First-principles data

r²SCAN gives the point defect Ar$_{\mathrm{i}}$ in Ta$_2$N (tantalum heminitride) (space group P-31m) (minimum-energy Ar site, neighbors: 6 Ta and 6 N, with Ta dislodged from host lattice sites) a ħω_min of the three Ar normal modes (frozen host) of 15 meV, an Ar vibrational energy ħω (middle of three modes, frozen host lattice) of 19 meV and an energy of the highest of the three local vibrational modes of Ar in a frozen host lattice of 61 meV.